Computed values

Within r²SCAN, a neutral missing titanium atom (VTi) in AuMn₄Ti₅ (P4/mmm, no. 123) (site 2g at 0 0 0.38, Ti-rich) (remark: ends as Mn on Ti's site beside a vacancy of Mn) is found to have an energy of formation of 1.85 eV. A pair made of substitutional germanium and an iron interstitial defect (Ge_Si–Feᵢ) in diamond cubic silicon was studied in HSE06, where its (1+/0) CTL above the VBM equals 0.76 eV and its (1+/0) CTL below the CBM equals 0.38 eV. The (001) surface of K2Ni(SO4)2·6H2O (P21/c) (ending in H over half a plane of H, OH, 2 O, KH and SO2H) was studied in r2SCAN+U, where its surface energy equals 0.38 J m-2. S on O's site next to Y on Hf's site in monoclinic HfO2 (P21/c) was studied in r²SCAN (remark: a level of S_O–Y_Hf may be missing), where its pair binding energy for S_O (q = +4) + Y_Hf (q = -1) -> (S_O-Y_Hf) (q = +3) (isolated defects minus complex) equals 1.18 eV, its pair binding energy for S_O (q = +2) + Y_Hf (q = -1) -> (S_O-Y_Hf) (q = +1) (isolated defects minus complex) equals 0.70 eV and its pair binding energy for S_O (q = 0) + Y_Hf (q = -1) -> (S_O-Y_Hf) (q = -1) (isolated defects minus complex) equals 0.22 eV.